Computed values

[DFT-r2SCAN] CaAg5In2 [Immm]: resistivity times mean free path along worst axis = 14.2 ×10⁻¹⁶ Ω m²
[DFT-r2SCAN] Sr2Pt4ZnIn3 [P-4m2]: resistivity times mean free path along worst axis = 32.2 ×10⁻¹⁶ Ω m²
[DFT-r2SCAN] Y₄Cu₃Ga [Pmm2]: resistivity times mean free path along worst axis = 52.3 ×10⁻¹⁶ Ω m², spin polarisation of current = 10 %
[DFT-r2SCAN] ScV2Ni9 [P4/mmm]: resistivity times mean free path along worst axis = 48.8 ×10⁻¹⁶ Ω m²
[DFT-r2SCAN] Zr₅CdPb₃ [P6₃/mcm]: resistivity times mean free path along worst axis = 46.5 ×10⁻¹⁶ Ω m²
[DFT-r2SCAN] LaPd₂Sn [Pnma]: resistivity times mean free path along worst axis = 76.0 ×10⁻¹⁶ Ω m²
[DFT-r2SCAN] Nd5Ru19P12 [P-62m]: resistivity times mean free path along worst axis = 75.7 ×10⁻¹⁶ Ω m²
[DFT-r2SCAN] SrCu₂Ga₃ [Cmcm]: resistivity times mean free path along worst axis = 73.3 ×10⁻¹⁶ Ω m²
[DFT-r2SCAN] Pd₅Sn [Cmme]: resistivity times mean free path along worst axis = 18.3 ×10⁻¹⁶ Ω m²
[DFT-r2SCAN] La₃Mg₂Ag₃ [P6₃/mcm]: resistivity times mean free path along worst axis = 30.3 ×10⁻¹⁶ Ω m²
[DFT-r2SCAN] ScTi₂AlN [P4/mmm]: resistivity times mean free path along worst axis = 13.4 ×10⁻¹⁶ Ω m²
[DFT-r2SCAN] Sc3CuSe [Cmcm]: resistivity times mean free path along worst axis = 36.7 ×10⁻¹⁶ Ω m²
[DFT-r2SCAN] Ti₆FeCo [Amm2]: resistivity times mean free path along worst axis = 63.4 ×10⁻¹⁶ Ω m²
[DFT-r2SCAN] Fe₅B₂P [I4/mcm]: resistivity times mean free path along worst axis = 14.4 ×10⁻¹⁶ Ω m², spin polarisation of current = 35 %
[r2SCAN+rVV10] La₇GeBi₂N₂ [I4/mmm]: resistivity times mean free path along worst axis = 75.6 ×10⁻¹⁶ Ω m²
[DFT-r2SCAN] Y₉Mg₃C₂ [P3̄m1]: resistivity times mean free path along worst axis = 41.1 ×10⁻¹⁶ Ω m², spin polarisation of current = -21 %
[DFT-r2SCAN] HfNbZn6 [P4/mmm]: resistivity times mean free path along worst axis = 20.2 ×10⁻¹⁶ Ω m²
[DFT-r2SCAN] ZrNb₄S₈ [P6₃/mmc]: resistivity times mean free path along worst axis = 749 ×10⁻¹⁶ Ω m²
[DFT-r2SCAN] Pd₂RhSi [Fmmm]: resistivity times mean free path along worst axis = 17.7 ×10⁻¹⁶ Ω m²
[DFT-r2SCAN] Sc₆TcTl₂ [P6̄2m]: resistivity times mean free path along worst axis = 57.2 ×10⁻¹⁶ Ω m², spin polarisation of current = 4 %
[DFT-r2SCAN] Ru₂AlSn [P4/mmm]: resistivity times mean free path along worst axis = 12.6 ×10⁻¹⁶ Ω m²
[DFT-r2SCAN] K6TiF12 [R-3]: resistivity times mean free path along worst axis = 200 ×10⁻¹⁶ Ω m², spin polarisation of current = -100 %
[DFT-r2SCAN] Pd₄Au₃Ga₂ [C2/m]: resistivity times mean free path along worst axis = 25.0 ×10⁻¹⁶ Ω m²
[DFT-r2SCAN] Pd6InAs [P4/mmm]: resistivity times mean free path along worst axis = 37.0 ×10⁻¹⁶ Ω m²
[DFT-r2SCAN] WFeNi₁₄ [P4/mmm]: resistivity times mean free path along worst axis = 17.2 ×10⁻¹⁶ Ω m², spin polarisation of current = 27 %
[DFT-r2SCAN] LaCo₂Ru [R3̄m]: resistivity times mean free path along worst axis = 77.1 ×10⁻¹⁶ Ω m²
[DFT-r2SCAN] Ag₃AmSe₃ [R3̄]: resistivity times mean free path along worst axis = 81.6 ×10⁻¹⁶ Ω m², spin polarisation of current = 100 %
[DFT-r2SCAN] Ca₃Ga₄Ge₄ [Immm]: resistivity times mean free path along worst axis = 35.4 ×10⁻¹⁶ Ω m²
[DFT-r2SCAN] SrCuAu2 [R-3m]: resistivity times mean free path along worst axis = 44.0 ×10⁻¹⁶ Ω m²
[DFT-r2SCAN] ZrRuAl [Pnma]: resistivity times mean free path along worst axis = 43.4 ×10⁻¹⁶ Ω m²
[DFT-r2SCAN] Mg₄AgSn [C2/c]: resistivity times mean free path along worst axis = 23.7 ×10⁻¹⁶ Ω m²
[r2SCAN+rVV10] Hf₄BTe₅ [C2/m]: resistivity times mean free path along worst axis = 77.6 ×10⁻¹⁶ Ω m²